Computed values

DFT-r2SCAN gives Cd₃Hg₂Se₅ [I-4m2, No. 119] (remark: without LO-TO splitting) a highest optical phonon frequency at Γ of 190 cm⁻¹.
PET-OMat-S (machine-learned potential) predicts that Sc2Ni2Sn [Immm] (remark: without LO-TO splitting) has a highest optical phonon frequency at Γ of 258 cm⁻¹.
DFT-PBEsol gives CaGaLiNi [R3m, No. 160] (at the lattice parameters of SrNiLiGa) (remark: without LO-TO splitting) a highest optical phonon frequency at Γ of 369 cm⁻¹.
DFT-PBEsol predicts that CuIn2SnBi [P3m1] (remark: without LO-TO splitting) has a highest optical phonon frequency at Γ of 168 cm⁻¹.
DFT (LDA) predicts that CoSiTi [P4/nmm, No. 129] (pressure: 5 GPa) (remark: without LO-TO splitting) has a highest optical phonon frequency at Γ of 453 cm⁻¹.
DFT-HSE06 predicts that ZrAuIn2 [P4/mmm] (remark: without LO-TO splitting) has a highest optical phonon frequency at Γ of 200 cm⁻¹.
HSE06+D3(BJ) predicts that Br₃HgLi [C2/m, No. 12] ((001) biaxial strain, ε = -0.5%) (remark: without LO-TO splitting) has a highest optical phonon frequency at Γ of 294 cm⁻¹.
DFT-r2SCAN gives Mg4HfGeO8 [F-43m] (remark: without LO-TO splitting) a highest optical phonon frequency at Γ of 826 cm⁻¹.
DFT-PBEsol gives Ba₂MgO₆Se [Fm-3m, No. 225] (remark: without LO-TO splitting) a highest optical phonon frequency at Γ of 664 cm⁻¹.
DFT-HSE06 gives gupeiite (Fe₃Si) (-3.6% strain along [110], no Poisson relaxation) (remark: doubtful; without LO-TO splitting) a highest optical phonon frequency at Γ of 356 cm⁻¹.
DFT-PBEsol predicts that monoclinic Cu₂GeS₃ (-0.8% [001] uniaxial strain) (remark: without LO-TO splitting) has a highest optical phonon frequency at Γ of 390 cm⁻¹.
PET-OMAD-S+D3(BJ) (machine-learned potential) predicts that BeKLiTe₂ [P3m1, No. 156] (remark: without LO-TO splitting) has a highest optical phonon frequency at Γ of 477 cm⁻¹.